Simulation summary

| Crystal | Case | Functional | Remark | Result |
|---|---|---|---|---|
| bare (100)-oriented germanium surface with asymmetric dimers in a primitive (2×2) pattern | surface Ge atom (bonded to 3 Ge, and to Cl of the adsorbate; 0.5 Å below the adsorbate-free surface's top heavy atom) beside reacted ClF3 (split into Cl (on Ge) and 3 × F (on Ge)), coverage 0.78 per nm² | PBEsol ΔSCF on r2SCAN+rVV10 geometries | a 3p hole stands in for the 3d one; other products may be lower | E<sub>B</sub>(Ge 3d5/2) (adsorbate-free surface E<sub>vac</sub> = 0, calibrated to one experimental line) 34.27 eV; Ge 3d5/2 core-level shift with respect to the substrate line 0.44 eV |
| Si0.5Ge0.5(100), with OH on each dimer's Si and H on its Ge, on alternate sides of the row | surface Ge atom (bonded to Si and 3 Ge; 2.7 Å below the surface's top heavy atom; one of 3 alike) | PBEsol ΔSCF on r2SCAN+rVV10 geometries | one random arrangement of the alloy; a 3p hole stands in for the 3d one | Ge 3d5/2 photoelectron peak position on a vacuum-referenced binding-energy scale calibrated with one experimental line 33.33 eV; Ge 3d5/2 core-level shift with respect to the substrate line -0.04 eV |